Calculated properties

CaAl2ThO6 (P21/m) | G0W0 with the Bethe-Salpeter equation (from r²SCAN) | theoretical optical gap by G0W0 and the Bethe-Salpeter equation 7.02 eV | energy of the lowest direct exciton by G0W0 and the Bethe-Salpeter equation 7.12 eV | theoretical binding energy of the exciton that the optical gap counts 0.46 eV